Simulation summary

r2SCAN+rVV10//rev-vdW-DF2 gives SiCl₃CH₂CHCH₂ adsorbed on δ-Ni₂Si(100) (b < a < c setting) with Ni termination (remark: the same calculation in rev-vdW-DF2 missed its lab check on binding energies) a harmonic free energy of adsorption at 10 Pa (200 °C) of -0.53 eV, a harmonic free energy of adsorption at 10 Pa (300 °C) of -0.23 eV and a harmonic free energy of adsorption at 10 Pa (400 °C) of 0.06 eV.
harmonic transition-state theory on rev-vdW-DF2 gives the reaction AlHCl2* → AlCl2* + H* on Al/Ir-terminated IrAl(110) (remark: this method missed its lab check on barriers) a log10 of the backward rate constant in s⁻¹ (300 °C, per site at unit coverages) of 11.6 and a log10 of the reaction probability per collision from the gas (300 °C) of 0.0.